DFT results

crystal & case & method & remark & standard Gibbs energy change at 25 °C [kJ/mol] \\
\hline
the aqueous conversion of [Cd(C2H2N3)(H2O)5]⁺ (octahedral, singlet, ligand bound by 1 ring N) to [Cd(C2H3N3)(OH)(H2O)3]⁺ (trigonal bipyramidal, singlet, ligand bound by 1 ring N, protonated at ring N) & balanced by liquid water; ligand, in any protonation state: 1,2,4-triazole & PBE0-D3(BJ)/SMD//B3LYP-D4 with no outer waters & not checked against measurements & 13.1 \\
the aqueous conversion of [Zr(C3H3O4)(OH)(H2O)5]²⁺ (dodecahedral, singlet, ligand bound by 2 carboxyl O, protonated at carboxyl O) to [Zr(C3H3O4)(OH)(H2O)4]²⁺ (pentagonal bipyramidal, singlet, ligand bound by 2 carboxyl O, protonated at carboxyl O) & balanced by liquid water; ligand, in any protonation state: malonate & r²SCAN-D4/SMD//B3LYP-D4 with no outer waters & not checked against measurements & -2.1 \\
aqueous conversion of [Zn(P2O7)(H2O)4]²⁻ (octahedral, singlet, ligand bound by 2 phosphoryl O) to [Zn(P2O7)(H2O)5]²⁻ (octahedral, singlet, ligand bound by 1 phosphoryl O) & balanced by liquid water; ligand, in any protonation state: pyrophosphate & r²SCAN-D4/SMD//B3LYP-D4 with no outer waters & not checked against measurements & 22.2 \\
aqueous conversion of [Fe(C3H4N2)(OH)(H2O)4]⁺ (octahedral, quintet, ligand bound by 1 ring N, protonated at ring N) to [Fe(C3H4N2)(OH)(H2O)2]⁺ (tetrahedral, quintet, ligand bound by 1 ring N, protonated at ring N) & balanced by liquid water; ligand, in any protonation state: pyrazole & r²SCAN-D4/SMD//B3LYP-D4 with no outer waters & not checked against measurements & 16.9 \\
the aqueous conversion of [Co(O2)(H2O)5]⁺ (octahedral, quintet, ligand bound by 1 O) to [Co(O2)(H2O)4]⁺ (octahedral, quintet, ligand bound by 2 O) & balanced by liquid water; ligand, in any protonation state: peroxide & r²SCAN-D4/SMD//B3LYP-D4 with no outer waters & not checked against measurements; a ligand is largely a radical, so the oxidation state is only formal & -0.6 \\
aqueous conversion of [CeF3(H2O)5]⁺ (dodecahedral, singlet) to [CeF3(H2O)4]⁺ (pentagonal bipyramidal, singlet) & atom balance closed with H2O(liq) & PBE0-D3(BJ)/SMD//B3LYP-D4 with no outer waters & not checked against measurements & -4.0 \\
aqueous conversion of [Ca(C6H5O7)(H2O)5]⁻ (dodecahedral, singlet, ligand bound by 1 alcohol OH and 2 carboxyl O, protonated at coordinated alcohol O) to [Ca(C6H5O7)(H2O)4]⁻ (capped octahedral, singlet, ligand bound by 1 alcohol OH and 2 carboxyl O, protonated at coordinated alcohol O) & balanced by liquid water; ligand, in any protonation state: citrate & ωB97M-V/SMD//B3LYP-D4 with no outer waters & not checked against measurements & -2.2 \\
aqueous conversion of [Ba(HPO4)(H2O)8] (capped square antiprismatic, singlet, ligand bound by 1 phosphoryl O, protonated at phosphoryl O) to [Ba(HPO4)(H2O)7] (dodecahedral, singlet, ligand bound by 1 phosphoryl O, protonated at phosphoryl O) & balanced by liquid water; ligand, in any protonation state: phosphate & PBE0-D3(BJ)/SMD//B3LYP-D4 with no outer waters & not checked against measurements & -8.7 \\
aqueous conversion of [Zn(C3H6NO2)(H2O)4]⁺ (octahedral, singlet, ligand bound by 1 amine N and 1 carboxyl O) to [Zn(C3H6NO2)(H2O)3]⁺ (trigonal bipyramidal, singlet, ligand bound by 1 amine N and 1 carboxyl O) & balanced by liquid water; ligand, in any protonation state: β-alaninate & LC-ωPBE-D3(BJ)/SMD//B3LYP-D4 with no outer waters & not checked against measurements & 1.7 \\
aqueous conversion of [Bi(H2O)8]³⁺ (square antiprismatic, singlet) to [Bi(H2O)8]³⁺ (dodecahedral, singlet) & - & ωB97M-V/SMD//B3LYP-D4 with 12 explicit outer waters and a learned potential's vibrations & not checked against measurements; unsure by about 10 kJ/mol & 7.0 \\
aqueous conversion of [Ga(C3H2O4)2(H2O)2]⁻ (octahedral, singlet, ligand bound by 4 carboxyl O) to [Ga(C3H2O4)2(H2O)]⁻ (trigonal bipyramidal, singlet, ligand bound by 4 carboxyl O) & balanced by liquid water; ligand, in any protonation state: malonate & LC-ωPBE-D3(BJ)/SMD//B3LYP-D4 with no outer waters & not checked against measurements & 9.6 \\
aqueous conversion of [Cu(CH4N2O)(H2O)5]²⁺ (octahedral, doublet, ligand bound by 1 carbonyl O) to [Cu(CH4N2O)(H2O)4]²⁺ (square pyramidal, doublet, ligand bound by 1 carbonyl O) & balanced by liquid water; ligand, in any protonation state: urea & r²SCAN-D4/SMD//B3LYP-D4 with no outer waters & not checked against measurements & 7.8 \\
aqueous conversion of [Ni(C4H3O6)(H2O)3]⁻ (octahedral, triplet, ligand bound by 1 alcohol O and 2 carboxyl O, protonated at alcohol O) to [Ni(C4H4O6)(OH)(H2O)2]⁻ (octahedral, triplet, ligand bound by 1 alcohol OH and 2 carboxyl O, protonated at alcohol O and coordinated alcohol O) & balanced by liquid water; ligand, in any protonation state: L-tartrate & r²SCAN-D4/SMD//B3LYP-D4 with no outer waters & not checked against measurements & 10.3 \\
aqueous conversion of [TaF4(OH)2]⁻ (octahedral, singlet) to [TaOF4(H2O)]⁻ (octahedral, singlet) & atom balance closed with H2O(liq) & ωB97M-V/SMD//B3LYP-D4 with 12 explicit outer waters and a learned potential's vibrations & not checked against measurements; unsure by about 10 kJ/mol & 13.0 \\
the aqueous conversion of [Ge(C3H3O4)(OH)3] (tetrahedral, singlet, ligand bound by 1 carboxyl O, protonated at carboxyl O) to [Ge(C3H2O4)(OH)2(H2O)] (trigonal bipyramidal, singlet, ligand bound by 2 carboxyl O) & balanced by liquid water; ligand, in any protonation state: malonate & ωB97M-V/SMD//B3LYP-D4 with no outer waters & not checked against measurements & 13.1 \\
aqueous conversion of [Hf(CO3)(OH)2(H2O)3] (pentagonal bipyramidal, singlet, ligand bound by 2 O) to [Hf(HCO3)(OH)3(H2O)2] (octahedral, singlet, ligand bound by 1 O, protonated at O) & balanced by liquid water; ligand, in any protonation state: carbonate & LC-ωPBE-D3(BJ)/SMD//B3LYP-D4 with no outer waters & not checked against measurements & -3.9 \\
aqueous conversion of [Pb(CH2N5)(H2O)4]⁺ (roughly square pyramidal, singlet, ligand bound by 1 ring N) to [Pb(CH2N5)(H2O)3]⁺ (seesaw, singlet, ligand bound by 1 ring N) & balanced by liquid water; ligand, in any protonation state: 5-aminotetrazolate & r²SCAN-D4/SMD//B3LYP-D4 with no outer waters & not checked against measurements & 6.2 \\
aqueous conversion of [In(C7H5O2)(H2O)5]²⁺ (octahedral, singlet, ligand bound by 1 carboxyl O) to [In(C7H5O2)(H2O)6]²⁺ (pentagonal bipyramidal, singlet, ligand bound by 1 carboxyl O) & balanced by liquid water; ligand, in any protonation state: benzoate & LC-ωPBE-D3(BJ)/SMD//B3LYP-D4 with no outer waters & not checked against measurements & 29.3 \\
aqueous conversion of [Ce(C6H5O7)(H2O)6] (capped square antiprismatic, doublet, ligand bound by 1 alcohol OH and 2 carboxyl O, protonated at coordinated alcohol O) to [Ce(C6H5O7)(H2O)5] (dodecahedral, doublet, ligand bound by 3 carboxyl O, protonated at alcohol O) & balanced by liquid water; ligand, in any protonation state: citrate & r²SCAN-D4/SMD//B3LYP-D4 with no outer waters & not checked against measurements; Ce's f orbital was held fixed, which can move it by several kJ/mol & 1.4 \\
aqueous conversion of [Sc(H3SiO4)(H2O)5]²⁺ (octahedral, singlet, ligand bound by 1 O, protonated at O ×3) to [Sc(H3SiO4)(H2O)7]²⁺ (dodecahedral, singlet, ligand bound by 1 O, protonated at O ×3) & balanced by liquid water; ligand, in any protonation state: silicate & PBE0-D3(BJ)/SMD//B3LYP-D4 with no outer waters & not checked against measurements & 41.4 \\
the aqueous conversion of [Ga(NO2)(H2O)5]²⁺ (octahedral, singlet, ligand bound by 1 O) to [Ga(NO2)(H2O)5]²⁺ (octahedral, singlet, ligand bound by 1 N) & ligand, in any protonation state: nitrite & PBE0-D3(BJ)/SMD//B3LYP-D4 with no outer waters & not checked against measurements & 12.0 \\
aqueous conversion of [Cu(C2H6O7P2)(H2O)3] (square pyramidal, doublet, ligand bound by 2 phosphoryl O, protonated at alcohol O and phosphoryl O ×2) to [Cu(C2H6O7P2)(H2O)4] (square pyramidal, doublet, ligand bound by 1 phosphoryl O, protonated at alcohol O and phosphoryl O ×2) & balanced by liquid water; ligand, in any protonation state: 1-hydroxyethane-1,1-diphosphonate & PBE0-D3(BJ)/SMD//B3LYP-D4 with no outer waters & not checked against measurements & 11.1 \\
the aqueous conversion of [CdCl(H2O)5]⁺ (octahedral, singlet) to [CdCl(H2O)4]⁺ (trigonal bipyramidal, singlet) & balanced by liquid water & LC-ωPBE-D3(BJ)/SMD//B3LYP-D4 with no outer waters & not checked against measurements & -2.1 \\
the aqueous conversion of [Sn(NH3)(H2O)5]²⁺ (distorted pentagonal pyramidal, singlet) to [Sn(NH3)(H2O)3]²⁺ (seesaw, singlet) & balanced by liquid water & ωB97M-V/SMD//B3LYP-D4 with no outer waters & not checked against measurements & -6.6 \\